Calculated properties

DFT (PBE) predicts that HfTi<sub>4</sub>C<sub>2</sub>N<sub>3</sub> (Imm2) ((001) biaxial strain, ε = +1%) has an a-axis length of 3.118 Å, a b lattice parameter of 4.383 Å, a c-axis length of 15.33 Å, a calculated density of 6.912 g/cm³, an average nearest-neighbor distance of 2.154 Å and a d<sub>min</sub>(Ti–first shell) of 2.116 Å.
DFT (PBEsol) gives ordered NiGe<sub>0.5</sub>Si<sub>0.5</sub> (P2<sub>1</sub>/m) ((100) biaxial strain, ε = -1.6%) an a-axis length of 5.284 Å, a b lattice parameter of 3.358 Å, a c-axis length of 5.550 Å, a calculated density of 7.355 g/cm³, an average nearest-neighbor distance of 2.287 Å and a d<sub>min</sub>(Ge–first shell) of 2.321 Å.